DFT results

| Crystal | Space group | System | Method | Remark | Result |
|---|---|---|---|---|---|
| 4H-SiC | P63mc | interstitial Co, net spin 2 μB at charge +1 and 1 μB at charge 0, in a metastable form at charge 0 | DFT-r2SCAN | one charge is never the lowest (negative U); such energies were too low in their lab check | vertical electron photoionization energy of the defect in charge state 0 1.81 eV; classical (Franck-Condon) emission energy for radiative hole capture at charge 0 0.79 eV |
| Co (cobalt) | P63/mmc, #194 | isolated 0.4 nm thick (0001) slab, 2 ML thick | r2SCAN on rescaled PBEsol geometries | - | maximum atomic magnetic moment 1.88 μB; Σμ_i over all atoms in the 2-atom cell 3.76 μB |
| second activated complex formed when an aqueous HF2⁻ ion cleaves the silicon–oxygen bond of the SiO2 model compound Si(OSiH3)2Cl-OSiH3 | - | 3 further explicit waters, etchant at 1 mol/L, associative path; at this point: H transfer | B3LYP-D4/C-PCM | - | Si(central)–O(leaving) bond length 1.818 angstrom; magnitude of the unstable-mode frequency 77 cm-1 |
| 2-atom Ir cluster on the TiN(111) surface terminated with a monolayer of NH substituting for the next N layer | - | energetically preferred 3D or upright adsorption geometry | r2SCAN+rVV10 | an idealized termination | min. d(Ir–Ir), intracluster 2.21 angstrom; min. distance to a surface nitrogen atom 2.08 angstrom; net Bader charge of the cluster 0.06 e; Hirshfeld net spin population N↑ − N↓ of the cluster 0.0 μB; E_adh (vs. isolated cluster at its as-adsorbed geometry, positive if bound) 2.76 eV |